First-principles data

Formula	Space group	Case	Method	Theoretical largest Eg near the Fermi energy [eV]	Theoretical E_gap (HOMO-LUMO) [eV]
Ca4N2Se	Cmcm	bromine on the selenium site (Br_{Se}), 1 in 4	rSCAN	0.569	0.000